orthorhombic BaSi₂ [No. 65]; PBE; volumetric mass density: 4.21 g/cc; decomposition energy ΔEd (compound minus competing phases): 35 meV per atom; energy of cohesion: 4.01 eV/atom; density of states at the Fermi energy: 0.59 per eV per atom [observed: BaSi2 (orthorhombic BaSi2 type, Pnma): density 3.54 g/cm³]
rhombohedral Mg₃(BO₃)₂ [No. 167]; r²SCAN; calculated band-gap energy: 4.95 eV
tetragonal BaPrFe₂Si₆ [No. 99], spin polarization neglected; r²SCAN; heat of formation: -0.23 eV/atom
Ac3SbSe3 [Cc]; r²SCAN+rVV10; net magnetization: 0.00 μB per atom
monoclinic LiAlAs₂O₇ [No. 5]; HSE06; calculated band-gap energy: 5.58 eV
TiN: the TiN(001) surface with 1 C, 1 O and 2 H added, and 1 Ti removed, structure 44a53f; PBEsol; relative energy (starting structure = 0): -0.07 eV
tetragonal ThPt₂ [No. 139]; r²SCAN; net magnetization: 0.00 μB per atom
hexagonal La₃CuHfS₇ [No. 173]; r²SCAN (remark: the magnetic order is undecided); largest local moment: 0.08 μB; saturation magnetisation μ_0M_s: 0.00 T; Fermi-level spin polarization magnitude: 51 %; FM stabilisation energy against the most favourable competing order: 1 meV per magnetic atom
marshite (CuI), Hᵢ; the study of a defect (r²SCAN, against HSE06's band edges); ΔEf of the defect at midgap under optimal growth conditions for its formation: 1.45 eV
trigonal PtZrS₄ [No. 164]; r²SCAN+rVV10; heat of formation: -1.11 eV/atom
trigonal Ti₂Cd₄N [No. 164]; r²SCAN; cell volume per atom: 17.0 Å³/atom
orthorhombic DyNiB₄ [No. 55], Hᵢ; r²SCAN (remark: 4f moments left out); H binding energy (one added atom): -0.96 eV; partial atomic volume of a single added H atom: 2.4 Å³; net cell magnetic moment change ΔM for one added H atom: 0.00 μB